Calculated properties

With r²SCAN, we obtain for the (001) surface of tetragonal SrTiN2 (P4/nmm) (remark: on (001), C next to Sr, H to N and Sr) an energy barrier for dissociating gaseous CH4 on the surface (r²SCAN) of 0.64 eV, a dissociation barrier of adsorbed CH4 (r2SCAN) of 0.77 eV and a CH4 dissociation TS energy (r2SCAN) of 0.64 eV.
Calculations on the (101) surface of orthorhombic HfZnGa5P7 (C222) with r²SCAN (remark: on (101), C next to Hf, H to Hf and P) yield an energy barrier for dissociating gaseous CH4 on the surface (r²SCAN) of 0.49 eV, a dissociation barrier of adsorbed CH4 (r2SCAN) of 1.13 eV and a CH4 dissociation TS energy (r2SCAN) of 0.49 eV.
With r²SCAN, we obtain for the (10-11) surface of rhombohedral NiB4 (R-3m) (remark: on (10−11), next to B) an energy barrier for dissociating gaseous CH4 on the surface (r²SCAN) of 0.81 eV, a final-state energy for CH4 dissociation onto adjacent sites (r2SCAN) of -1.33 eV and a CH4 dissociation TS energy (r2SCAN) of 0.81 eV.
With r²SCAN, we obtain for the (100) surface of monoclinic Lu2Y5Ni2 (C2/c) (remark: on (100), next to Y) an energy barrier for dissociating gaseous CH4 on the surface (r²SCAN) of 0.56 eV, a dissociation barrier of adsorbed CH4 (r2SCAN) of 0.69 eV, a CH4 dissociation TS energy (r2SCAN) of 0.56 eV and a final-state energy for CH4 dissociation onto adjacent sites (r2SCAN) of -1.17 eV.
With r²SCAN, we obtain for the (010) surface of orthorhombic Y8Th4Co5Al (Immm) (remark: on (010), C next to Y, H to Co and Y) an energy barrier for dissociating gaseous CH4 on the surface (r²SCAN) of 0.71 eV, a dissociation barrier of adsorbed CH4 (r2SCAN) of 0.85 eV, a CH4 dissociation TS energy (r2SCAN) of 0.71 eV and a final-state energy for CH4 dissociation onto adjacent sites (r2SCAN) of -0.69 eV.
Calculations on the (11-20) surface of hexagonal Y3NiAlO7 (P63) with r²SCAN (remark: on (11−20), C next to Y, H to O) yield an energy barrier for dissociating gaseous CH4 on the surface (r²SCAN) of 0.74 eV, a dissociation barrier of adsorbed CH4 (r2SCAN) of 1.10 eV, a CH4 dissociation TS energy (r2SCAN) of 0.74 eV and a final-state energy for CH4 dissociation onto adjacent sites (r2SCAN) of 0.41 eV.
With r²SCAN, we obtain for the (110) surface of Co2GaAl (Fm-3m) (remark: on (110), next to Co) an energy barrier for dissociating gaseous CH4 on the surface (r²SCAN) of 0.79 eV, a CH4 dissociation TS energy (r2SCAN) of 0.79 eV and a final-state energy for CH4 dissociation onto adjacent sites (r2SCAN) of 0.36 eV.
Calculations on the (001) surface of orthorhombic Ca2PaB6C6 (Pbam) with r²SCAN (remark: on (001), C next to Pa, H to B and Pa) yield an energy barrier for dissociating gaseous CH4 on the surface (r²SCAN) of 0.55 eV, a dissociation barrier of adsorbed CH4 (r2SCAN) of 0.87 eV, a CH4 dissociation TS energy (r2SCAN) of 0.55 eV and a final-state energy for CH4 dissociation onto adjacent sites (r2SCAN) of -0.51 eV.
With r²SCAN, we obtain for the (010) surface of orthorhombic La3InTe2 (Cmcm) (remark: on the first side of (010), next to La) an energy barrier for dissociating gaseous CH4 on the surface (r²SCAN) of 1.58 eV, a dissociation barrier of adsorbed CH4 (r2SCAN) of 1.73 eV, a CH4 dissociation TS energy (r2SCAN) of 1.58 eV and a final-state energy for CH4 dissociation onto adjacent sites (r2SCAN) of 0.48 eV.
Calculations on the (11-20) surface of Sr11Ta3O18 (P-3) with r²SCAN (remark: on (11−20), C next to Sr, H to O and Sr) yield an energy barrier for dissociating gaseous CH4 on the surface (r²SCAN) of 0.71 eV, a dissociation barrier of adsorbed CH4 (r2SCAN) of 0.93 eV and a CH4 dissociation TS energy (r2SCAN) of 0.71 eV.
Calculations on the (130) surface of CdSc2O4 (Cmcm) with r²SCAN (remark: on (130), C next to Cd, H to Cd and O) yield an energy barrier for dissociating gaseous CH4 on the surface (r²SCAN) of 0.76 eV, a dissociation barrier of adsorbed CH4 (r2SCAN) of 0.92 eV and a CH4 dissociation TS energy (r2SCAN) of 0.76 eV.
Calculations on the (110) surface of cubic ScIrTe (F-43m) with r²SCAN (remark: on (110), next to Ir) yield an energy barrier for dissociating gaseous CH4 on the surface (r²SCAN) of 0.58 eV, a dissociation barrier of adsorbed CH4 (r2SCAN) of 0.79 eV and a CH4 dissociation TS energy (r2SCAN) of 0.58 eV.